Simulation summary

SnSrBa₂Te₄ (Amm2) was studied in PBEsol0 (remark: doubtful: it includes the strain energy of another functional's geometry), where its ΔE_mix vs. Pmm2 Ba₃SnTe₄ and Pmm2 Sr₃SnTe₄ equals 6.833 meV atom⁻¹. Sn₂Sr₅BaTe₈ (Amm2) was studied in HSE06 hybrid DFT, where its ΔE_mix vs. Pmm2 Ba₃SnTe₄ and Pmm2 Sr₃SnTe₄ equals 6.640 meV atom⁻¹.